{"formula": "Ra3Er4O9", "sg": "R-3", "xc": "r²SCAN", "mass density [g/cc]": 9.11, "formation energy with respect to competing phases [meV atom⁻¹]": -40}
{"formula": "NdAgAs2", "sg": "P4/nmm", "xc": "r²SCAN", "mass density [g/cc]": 7.69, "formation energy with respect to competing phases [meV atom⁻¹]": 14, "density of states at the Fermi energy [per eV per atom]": 0.21}
{"formula": "ScNiP", "sg": "Pnma", "xc": "GGA-PBE", "mass density [g/cc]": 5.31, "formation energy with respect to competing phases [meV atom⁻¹]": -135, "E_coh [eV per atom]": 5.34, "density of states at the Fermi energy [per eV per atom]": 0.06}
{"formula": "LiMn3O2F3", "sg": "P-4m2", "xc": "r2SCAN+U", "atomic volume [Å³ per atom]": 12}
{"formula": "KAs2Te", "sg": "Pnma", "xc": "r2SCAN+rVV10", "mass density [g/cc]": 4.08, "formation energy with respect to competing phases [meV atom⁻¹]": 7, "E_coh [eV per atom]": 2.90}
{"formula": "Cs2GeF6 (cesium hexafluorogermanate)", "sg": "Fm-3m", "experiment": "density 4.1 g/cm³ (I1_1)", "xc": "r²SCAN", "mass density [g/cc]": 4.15, "formation energy with respect to competing phases [meV atom⁻¹]": -65, "E_coh [eV per atom]": 4.19}
{"formula": "KOH·3H2O", "sg": "Cmm2", "xc": "r2SCAN+rVV10", "E_form [eV per atom]": -1.2}
{"formula": "Fe2V2O5(PO4)2", "sg": "C2", "xc": "r2SCAN+U", "E_form [eV per atom]": -2.2}
{"formula": "CsRbI2", "sg": "R-3m", "xc": "diffusion Monte Carlo on cohesion (with LDA's fixed nodes)", "E_coh (DMC) [eV per atom]": 2.87}
{"formula": "BaGaSiH", "sg": "P-3m1", "xc": "r²SCAN", "net magnetic moment μ [Bohr magnetons per atom]": 0.0}
{"formula": "BaGd2PtO5", "sg": "P4/mbm", "xc": "r²SCAN", "largest atomic magnetic moment [Bohr magnetons]": 6.84, "Js [T]": 0.00, "FM stabilisation energy against the most favourable competing order [meV per magnetic atom]": -3}
{"formula": "H2SiO", "sg": "P-1", "xc": "r2SCAN+D4", "mass density [g/cc]": 1.56, "formation energy with respect to competing phases [meV atom⁻¹]": 59}